DFT results

r2SCAN meta-GGA gives Y3Ni7Si2 (R-3m) a DOS at EF of 0.71 per eV per atom.
r2SCAN meta-GGA predicts that tetragonal HfNbRh6 (No. 123) has a DOS at EF of 0.55 per eV per atom.
r2SCAN meta-GGA gives hexagonal Ti6AlAs2 (No. 189) a DOS at EF of 0.36 per eV per atom.
r2SCAN meta-GGA predicts that orthorhombic EuAuIn4 (No. 63) has a DOS at EF of 0.33 per eV per atom.
r²SCAN+rVV10 predicts that orthorhombic Sr2CuZrSe5 (No. 36) has a DOS at EF of 0.38 per eV per atom.
r2SCAN meta-GGA gives orthorhombic ScAu5Zn6 (No. 71) a DOS at EF of 0.28 per eV per atom.
r²SCAN+rVV10 predicts that Rb3Pu3SnSe8 (R-3m) has a DOS at EF of 0.55 per eV per atom.
r2SCAN meta-GGA predicts that rhombohedral NiPd2Pt2 (No. 166) has a DOS at EF of 0.86 per eV per atom.
r²SCAN+rVV10 predicts that orthorhombic La5Ge2Te2 (No. 64) has a DOS at EF of 0.82 per eV per atom.
r2SCAN meta-GGA predicts that trigonal Sr2CaAg3 (No. 164) has a DOS at EF of 0.80 per eV per atom.
r2SCAN meta-GGA gives tetragonal CeNi2Si2 (No. 139) a DOS at EF of 0.74 per eV per atom.
r²SCAN+U gives orthorhombic Cr2O3F (No. 74) a DOS at EF of 0.29 per eV per atom.
r2SCAN meta-GGA gives orthorhombic Mg6InGa6 (No. 71) a DOS at EF of 0.39 per eV per atom.
r2SCAN meta-GGA predicts that MnRh2Ir (I4/mmm) has a DOS at EF of 0.87 per eV per atom.
r2SCAN meta-GGA gives Y3Ni7Zn2 (R-3m) a DOS at EF of 0.49 per eV per atom.
r2SCAN meta-GGA predicts that HfCo3B2 (P6/mmm) has a DOS at EF of 0.33 per eV per atom.